AlN, gallium-yttrium pair (Ga(Al)–Y(Al)), charge 0, atom: Y with 5 N at 2.16 to 2.92 Å, part of the defect | DFT (r2SCAN) | Bader charge of Y (ground state): 1.96 e
an extra Y atom in amorphous Ta2O5, charge +3, mean over cells | DFT (r2SCAN) (remark: a learned potential made the glass) | Bader charge of Y (at the transition state of migration): 2.25 e | net spin moment (at the transition state of migration): 0.0 μB | distance from Y to its nearest atom (at the transition state of migration): 2.12 Å | strain energy of the glass (at the transition state of migration): 4.81 eV
Nb2N (P-31m), Y migration by the vacancy mechanism, on Nb's site, paired with a vacancy of Nb | DFT (r2SCAN) | Bader charge of Y (at the transition state): 1.52 e | magnetic moment of Y (at the transition state): 0 μB | relaxation volume (at the transition state): 6.1 Å³ | shortest Y-N distance (at the transition state): 2.28 Å
Ta5N6 (P63/mcm), yttrium interstitial | DFT (r2SCAN) | Bader charge of Y: 1.86 e | magnetic moment of Y: 0 μB | relaxation volume: 13.7 Å³ | shortest Y-N distance: 2.27 Å